Simulation summary

According to r2SCAN molecular dynamics, the recoil ejection of GeCl from the surface of Si0.5Ge0.5(100)-(2×1), with one Cl on each dimer atom (kick 50° from the outward normal at a random open azimuth to the group GeCl as a whole, which has 2 Ge-Ge and 1 Ge-Si bonds to the surface and whose Ge lies 2.05 Å below the highest atom, 1.22 nm² cell at 0 K, one trajectory after a recoil of 8.153 eV) has a vertical displacement of GeCl at 216.6 fs of 3.52 Å, a vertical displacement of GeCl at 254.24 fs of 4.04 Å, a vertical displacement of GeCl at 293.99 fs of 4.51 Å, a vertical displacement of GeCl at 345.49 fs of 5.01 Å and a vertical displacement of GeCl at 405.11 fs of 5.52 Å.